Calculated properties

Formula; Symmetry; Case; Method; Remark; Result
Cu3Se2; R32; -; LDA; -; near-Fermi-level density of states (DOS, window half-width ≈ 0.2 eV) 0.859 states/eV per atom
BiTlS; C2/m; -; LDA; -; near-Fermi-level density of states (DOS, window half-width ≈ 0.2 eV) 0.382 states/eV per atom
ordered Sn0.25Ge0.125Si0.625; P1; -; PET-MAD-S 1.6 (machine-learned potential); -; bulk modulus B_0 70 GPa
Co2HfP2; P-3m1; -; PET-OMat-S (machine-learned potential); -; "G_H 75.88 GPa; polycrystalline Young's modulus (Hill) 199.2 GPa; elastic modulus C11 260.8 GPa; elastic modulus C12 129.1 GPa; elastic modulus C13 135.8 GPa; elastic modulus C33 271.6 GPa"
Al8Pt3AgRu4; I4/mmm; -; PET-OMat-S (machine-learned potential); -; bulk modulus B_0 180 GPa
Zn4CoTi5; P4/mmm; -; PET-OMat-S (machine-learned potential); -; ΔE_f -0.2 eV/atom
InFeMnV; F-43m; in the VMnFeAl lattice; LDA; -; "near-Fermi-level density of states (DOS, window half-width ≈ 0.2 eV) 0.880 states/eV per atom; ⟨v_F⟩ 1.818 10⁵ m/s; spin polarisation in the vicinity of the Fermi level -36.35 %; largest atomic spin magnetic moment 0.438 Bohr magnetons"
Pt2NiSi3; R3m; -2% biaxial strain in the (11-20) plane; SOGGA; -; near-Fermi-level density of states (DOS, window half-width ≈ 0.2 eV) 0.413 states/eV per atom
tetragonal urea (CH4N2O); -; pressurized to 3 GPa; MGGAC; -; direction-averaged hole mass m_h (harmonic mean) 5.005 m0
TaNbS4; R3m; -; LDA; -; near-Fermi-level density of states (DOS, window half-width ≈ 0.2 eV) 0.566 states/eV per atom
PbMn16Ge; C2/m; -; PBEsol; -; Debye temperature (elastic) 500.4 K
Co6MnTiSc4; P-3m1; -; r2SCAN; doubtful; "near-Fermi-level density of states (DOS, window half-width ≈ 0.4 eV) 0.811 states/eV per atom; spin polarisation in the vicinity of the Fermi level -30.29 %; largest atomic spin magnetic moment 3.229 Bohr magnetons"